First-principles data

Compound; Space group; Case; Theory; Remark; ¹⁰³Rh isotropic hyperfine coupling constant A_iso [MHz]; Anisotropic ¹⁰³Rh hyperfine constant b (A∥ = a + 2b) [MHz]
HfZrO4 (hafnium zirconate); Pc; Rh incorporated on the Hf sublattice (RhHf), polar orthorhombic phase, Hf and Zr in alternate (001) planes, charge +1, spin 1, about C1 symmetry, nucleus: Rh with 6 O at 1.80 to 2.07 Å, part of the defect and with the most spin; hybrid DFT (HSE06); "transition-metal guests' couplings missed their lab check; the orbital term is left out, and may be large"; 37.8; -10.5
tetragonal germanium oxide; -; Rh incorporated on the Ge sublattice (RhGe), charge 0, spin 1/2, about D2h symmetry, nucleus: Rh with 6 O at 1.93 to 1.95 Å, part of the defect and with the most spin; hybrid DFT (HSE06); "transition-metal guests' couplings missed their lab check; the orbital term is left out, and may be large"; 40.8; 23.5